Task: estimate the HSE06 result for Sn on Te's site in TeSeO4 in Cc (remark: further charges may be stable).
Answer: (0/2−) transition level above the valence band 2.57 eV and (0/2−) transition level below the conduction band 1.62 eV

Task: estimate the r2SCAN+rVV10 result for HfSiTe4 in No. 36.
Answer: monolayer thickness between outermost atomic centers 7.34 angstrom, d_interlayer (bulk) 8.03 angstrom and shortest distance between atoms in adjacent layers 3.64 angstrom